Simulation summary

With HSE06 (partly with r²SCAN force constants) + T-matrix and Boltzmann transport, we obtain for substitutional H on the O site in alpha-Al2O3 (defect charge -2, 1 unpaired spin, H shifted off its lattice site, akin to an interstitial-vacancy complex, no phonon scattering by electrons or holes, 1E20 defects/cc, mean over crystal directions) (remark: the same calculation in r2SCAN missed its lab check on dopants that give free carriers; the defect's scattering is probably a little low; leaves out scattering by the defect's spin or reorientation) a lattice thermal conductivity at 300 K (with only the defect's force-constant change) of 23.9 W/(m K).
With PBEsol (partly with r²SCAN force constants) + T-matrix and Boltzmann transport, we obtain for substitutional Bi on the Ga site in beta-Ga2O3 [C2/m] (oct. Ga site, uncharged, defect conc. 1E20/cm³, direction-averaged) (remark: the same calculation in r2SCAN missed its lab check) a lattice thermal conductivity at 300 K (free paths limited by boundaries to 20 nm) of 4.78 W/(m K), a lattice thermal conductivity at 300 K (free paths limited by boundaries to 100 nm) of 6.75 W/(m K) and a lattice thermal conductivity at 300 K (free paths limited by boundaries to 1000 nm) of 9.08 W/(m K).
With PBEsol (partly with r²SCAN force constants) + T-matrix and Boltzmann transport, we obtain for substitutional Bi on the As site in zinc blende InAs [F-43m] (neutral charge state, defect density 1×10²⁰ cm⁻³) (remark: the same calculation in r2SCAN missed its lab check; the host's gap nearly or wholly closes in this functional) a lattice thermal conductivity at 300 K (free paths limited by boundaries to 20 nm) of 2.62 W/(m K), a lattice thermal conductivity at 300 K (free paths limited by boundaries to 100 nm) of 4.82 W/(m K) and a lattice thermal conductivity at 300 K (free paths limited by boundaries to 1000 nm) of 8.14 W/(m K).
Calculations on C in an interstitial position in bixbyite In2O3 [Ia-3] (+4 charge state, excluding phonon scattering by free carriers) with PBEsol (partly with r²SCAN force constants) + T-matrix and Boltzmann transport (remark: the same calculation in r2SCAN missed its lab check on dopants that give free carriers; the defect's scattering is probably a little low; rough, as it's largely extrapolated to long waves) yield a lattice thermal conductivity at 300 K (1e21 defects/cm³) of 3.95 W/(m K).
Calculations on substitutional Ge on the As site in zinc blende AlAs [F-43m] (1 × 10^20 defects per cm^3, each with charge +1 and 2 unpaired electrons, no phonon scattering by free carriers) with PBEsol (partly with r²SCAN force constants) + T-matrix and Boltzmann transport (remark: the same calculation in r2SCAN missed its lab check on dopants that give free carriers; leaves out scattering by the defect's spin or reorientation; rough, as its electronic state depends on the k-points; sensitive to a small gap between the defect's levels) yield a lattice thermal conductivity at 300 K (with only the defect's mass change) of 70.4 W/(m K).
Calculations on substitutional Cr on the Zn site in zincite (ZnO) (orientation-averaged, defect charge +1, spin moment 3 μ_B, concentration 1·10²⁰ cm⁻³, neglecting scattering by free electrons and holes) with PBEsol (partly with r²SCAN force constants) + T-matrix and Boltzmann transport (remark: the same calculation in r2SCAN missed its lab check on dopants that give free carriers; leaves out scattering by the defect's spin or reorientation; the force constants are rough; sensitive to a small gap between the defect's levels) yield a lattice thermal conductivity at 300 K (with only the defect's mass change) of 45.8 W/(m K).
Calculations on substitutional C on the Al site in B3 AlSb (charge state -1, free-carrier scattering neglected, defect concentration 1 × 10²⁰ cm⁻³) with PBEsol (partly with r²SCAN force constants) + T-matrix and Boltzmann transport (remark: the same calculation in r2SCAN missed its lab check on dopants that give free carriers; from a small supercell, whose images affect the defect strongly) yield a lattice thermal conductivity at 300 K (with only the defect's mass change) of 39.7 W/(m K).
With PBEsol (partly with r²SCAN force constants) + T-matrix and Boltzmann transport, we obtain for substitutional B on the N site in wurtzite GaN (orientation-averaged, 1E20 defects/cm3, defect charge -1 e, 1 unpaired e⁻, free-carrier scattering not included) (remark: the same calculation in r2SCAN missed its lab check on dopants that give free carriers; leaves out scattering by the defect's spin or reorientation; the change in the bonds probably reaches beyond the atoms calculated; from a small supercell, whose images affect the defect strongly) a lattice thermal conductivity at 300 K (with only the defect's mass change) of 224 W/(m K).
With r²SCAN + T-matrix and Boltzmann transport, we obtain for substitutional W on the Ga site in ZnInGaO4 [R3m] (ordered model, q = +3, n_def = 1×10²⁰ cm⁻³, without phonon-carrier scattering) (remark: this method missed its lab check on dopants that give free carriers; the defect's scattering is probably a little low; the real, disordered material conducts heat much less well) a lattice thermal conductivity at 300 K (along c) of 13.9 W/(m K).
Calculations on substitutional C on the O site in rutile GeO2 [P42/mnm] (orientation-averaged, 1E20 defects/cm3, defect charge -1 e, 1 unpaired e⁻, free-carrier scattering not included) with PBEsol (partly with r²SCAN force constants) + T-matrix and Boltzmann transport (remark: the same calculation in r2SCAN missed its lab check on dopants that give free carriers; leaves out scattering by the defect's spin or reorientation) yield a lattice thermal conductivity at 300 K (with only the defect's mass change) of 44.8 W/(m K).
Calculations on Fe in an interstitial position in tetragonal rutile SnO2 (1 × 10^20 defects per cm^3, each with charge +2 and 4 unpaired electrons, no phonon scattering by free carriers) with r²SCAN + T-matrix and Boltzmann transport (remark: this method missed its lab check on dopants that give free carriers; the defect's scattering is probably a little low; leaves out scattering by the defect's spin or reorientation) yield a lattice thermal conductivity at 300 K (perpendicular to c) of 25.9 W/(m K) and a lattice thermal conductivity at 300 K (along c) of 41.1 W/(m K).
Calculations on substitutional Ta on the Ga site in zinc blende GaAs (charge state +2, free-carrier scattering neglected, defect concentration 1 × 10²⁰ cm⁻³) with r²SCAN + T-matrix and Boltzmann transport (remark: this method missed its lab check on dopants that give free carriers; the defect's scattering is probably a little low) yield a lattice thermal conductivity at 300 K (free paths limited by boundaries to 20 nm) of 4.96 W/(m K), a lattice thermal conductivity at 300 K (free paths limited by boundaries to 100 nm) of 8.92 W/(m K) and a lattice thermal conductivity at 300 K (free paths limited by boundaries to 1000 nm) of 14.3 W/(m K).
With HSE06 (partly with r²SCAN force constants) + T-matrix and Boltzmann transport, we obtain for substitutional As on the O site in m-HfO2 (O_3c site, defect charge +1, As relaxed to an interstitial-like position next to the vacated site, n_def = 1×10²⁰ cm⁻³, without scattering by free carriers, averaged over x, y and z) (remark: the same calculation in r2SCAN missed its lab check on dopants that give free carriers; the defect's scattering is probably a little low; the host's anharmonic force constants fit less well than usual) a lattice thermal conductivity at 300 K (free paths limited by boundaries to 20 nm) of 4.33 W/(m K), a lattice thermal conductivity at 300 K (free paths limited by boundaries to 100 nm) of 6.12 W/(m K) and a lattice thermal conductivity at 300 K (free paths limited by boundaries to 1000 nm) of 8.25 W/(m K).
With HSE06 (partly with r²SCAN force constants) + T-matrix and Boltzmann transport, we obtain for substitutional Ca on the C site in 4H-SiC [P63mc] (4H, C(h) site, q = +2, Ca off-center, no phonon–carrier scattering, defect density 1e20 cm⁻³, orientational average) (remark: the same calculation in r2SCAN missed its lab check on dopants that give free carriers; the defect's scattering is probably a little low; may not be converged in the phonon mesh; rough, as its electronic state depends on the k-points) a lattice thermal conductivity at 300 K (with only the defect's force-constant change) of 159 W/(m K).
Calculations on interstitial Fe in monoclinic ZrO2 [P21/c] (charge +3, 3 unpaired electrons, no free-carrier scattering, 1e20 defects/cm³, averaged over directions) with r²SCAN + T-matrix and Boltzmann transport (remark: this method missed its lab check on dopants that give free carriers; the defect's scattering is probably a little low; leaves out scattering by the defect's spin or reorientation; the host's anharmonic force constants fit less well than usual) yield a lattice thermal conductivity at 300 K (free paths limited by boundaries to 20 nm) of 4.42 W/(m K), a lattice thermal conductivity at 300 K (free paths limited by boundaries to 100 nm) of 6.21 W/(m K) and a lattice thermal conductivity at 300 K (free paths limited by boundaries to 1000 nm) of 8.04 W/(m K).
Calculations on a substitutional Be impurity in C [Fd-3m] (1 × 10^20 defects per cm^3, each with charge +1 and 3 unpaired electrons, no phonon scattering by free carriers) with r²SCAN + T-matrix and Boltzmann transport (remark: this method missed its lab check on dopants that give free carriers; leaves out scattering by the defect's spin or reorientation) yield a lattice thermal conductivity at 300 K (with only the defect's mass change) of 2170 W/(m K) and a lattice thermal conductivity at 300 K (with only the defect's force-constant change) of 845 W/(m K).